First-principles data

TiP-type HfP, r2SCAN-relaxed structure | GGA-PBEsol | v<sub>F</sub> (Fermi-surface average): 5.55 ×10⁵ m/s
Zr5Sn3 [P63/mcm], r2SCAN structure | LAK | v<sub>F</sub> (Fermi-surface average): 3.66 ×10⁵ m/s
YAu<sub>2</sub> [#139], r2SCAN-relaxed structure | HSE06 | v<sub>F</sub> (Fermi-surface average): 8.75 ×10⁵ m/s
NbNiTe5 [Cmcm], r2SCAN structure, axes a < b < c | LAK (remark: without dispersion, so weakly bound layers or chains may lie too far apart) | v<sub>F</sub> (Fermi-surface average): 6.68 ×10⁵ m/s